First-principles data

CoTcO4 (#65) was studied in r²SCAN+U+rVV10, where its E_f equals -1.5 eV/atom.
SrRhIrSi2 (#119) was studied in r2SCAN, where its calculated electronic band gap equals 0.0 eV.
Within r2SCAN, V2SbS4Cl3 (P3) is found to have a calculated direct band gap of 0.73 eV.
KCr2F6 (#119) was studied in r²SCAN+U+rVV10, where its ρ equals 3.37 g/cm3 and its energy relative to competing phases equals 25 meV/atom.
Within r²SCAN+rVV10, TaMoCl7 (#131) is found to have a ρ of 3.72 g/cm3, an energy relative to competing phases of 126 meV/atom and an E_coh of 3.99 eV/atom.
CsAg2NbS4 (#121) was studied in r²SCAN+rVV10, where its ρ equals 4.56 g/cm3 and its E_coh equals 4.10 eV/atom.
MnF3 (Fmmm) was studied in r²SCAN+U, where its E_f equals -2.6 eV/atom. Experimentally, MnF3 (C2/c) has a formation enthalpy of -1071.1 kJ/mol (298 K).
RbCdClF2 (#99) was studied in HSE06, where its net magnetization equals 0.0 Bohr magnetons per atom.
Within r2SCAN, SmAu6In (Fm-3m) (remark: 4f moments left out) is found to have a net magnetization of 0.0 Bohr magnetons per atom.
Pb2ThO4 (#139) was studied in HSE06, where its calculated electronic band gap equals 2.7 eV.
Tl2P2S6 (#71) was studied in r²SCAN+rVV10, where its ρ equals 4.54 g/cm3, its energy relative to competing phases equals -44 meV/atom and its E_coh equals 3.44 eV/atom.
Within an optimally tuned hybrid (PBE-based, with a spin-orbit correction), Rb2PbThF8 (#6) is found to have a calculated smallest vertical gap minus fundamental gap at the optimally tuned hybrid level of 0.17 eV.
Within r2SCAN, Ca3Fe4TiO12 (Cm) is found to have a mean atomic volume of 11 Å³ per atom.
CaLu2Te4 (#12) was studied in r²SCAN+rVV10, where its ρ equals 6.46 g/cm3 and its E_coh equals 4.71 eV/atom. In experiments on CaLu2Te4 (rhombohedral), the density is 6.42 g/cm³.
Within PBE+U, CsFeO2 (P41212) is found to have a mean atomic volume of 19 Å³ per atom.
Within r²SCAN+rVV10, NaZnP (#129) is found to have an E_f of -0.5 eV/atom.